formula, space group, case, method, remark, result
tetragonal ZnPd₂V, "P4/mmm, tetragonal", -, BLYP, -, formation energy -0.34 eV/atom
monoclinic Ir₂SbAsSe₂, "P2₁, monoclinic", -, DFT (PBEsol), -, bulk modulus 160 GPa
rhombohedral PdHf₂Te₆, "R3̄, rhombohedral", -, DFT (PBEsol), -, bulk modulus 22 GPa
trigonal Sn₂TiHfC₄, "P3m1, trigonal", -, hybrid DFT (HSE06), -, lowest optical phonon at the zone centre (negative if imaginary) 66.20 cm⁻¹
Rb2PdSe2, Immm, -, DFT (PBEsol), -, highest zone-centre vibration of the computed cell 234.1 cm⁻¹
TaNb3Pt, Cm, -, PET-OMat-S (machine-learned potential), -, transverse speed of sound in a polycrystal 2.178 km/s; elastic Debye temperature 280.6 K
NaCl2F, P4/mmm, -, LAK, -, formation energy -1.51 eV/atom
rhombohedral Cs₄PI, "R3̄m, rhombohedral", -, TASK, -, hole mass (harmonic mean over directions) 2.876 m_e
SrCu2O3, Pmmn, -, DFT (PBEsol), -, density of states within about 0.4 eV of the Fermi level 0.300 states/eV per atom
NiWO4, P-1, -, HISS, not the ground state, net magnetic moment 0.33 μB/atom
TaMoPt2, Pmmm, -, DFT (LDA), -, computed band gap 0.00 eV
trigonal Al₃In₃Sb₂As₄, "P3m1, trigonal", -, DSH, -, computed smallest direct gap 0.987 eV
orthorhombic ordered Ge₀.₂₅Si₀.₇₅, "Pmmn, orthorhombic", (001) plane strained biaxially by +1.5%, Tersoff (force field), -, "energy relative to the unstrained cell 4.106 meV/atom; mean in-plane stress, positive in tension 2.102 GPa"
orthorhombic CuGeO3, Pmma, -0.5% biaxial strain in the (001) plane, rVV10, not the ground state, net magnetic moment 0.20 μB/atom
LaNi2As2, I4/mmm, "+1.5% biaxial strain in the (001) plane, other dimensions held", DFT (PBEsol), -, lowest optical phonon at the zone centre (negative if imaginary) -40.52 cm⁻¹
Zr4TiIn, P4/mmm, -, MACE-MPA-0 (machine-learned potential), -, lowest optical phonon at the zone centre (negative if imaginary) 66.17 cm⁻¹